First-principles data

Task: estimate the mBEEF result for Br substituting for As in beta-As2Te3 (R-3m) (1 in 14) (remark: doubtful: it includes the strain energy of another functional's geometry).
Answer: substitution energy 1.04 eV

Task: estimate the HISS result for the orthorhombic K$_{2}$PtAs$_{2}$ (100) surface (Cmcm) (6.3 Å slab).
Answer: computed energy gap 1.07 eV

Q: What does HSE give for a neutral thallium vacancy defect (Vac$_\text{Tl}$) (site 2 of 2) in rhombohedral ScTl$_{2}$InBr$_{6}$ (R3) (periodic cell with 30 atoms)?
A: The computed max. energy gap near E$_{F}$ is 1.990 eV, the computed energy gap between occupied and unoccupied states is 0.768 eV, the net μ$_{spin}$ per cell is 1 μB and the maximum spin magnetic moment on a single atom is 0.369 μB.

Q: What does r²SCAN give for the (101) surface of Ca5Mg4Y (P4/mmm) (7.6 Å film)?
A: The density of states N(E) averaged over approximately E$_{F}$ ± 0.2 eV is 1.162 states/eV per atom.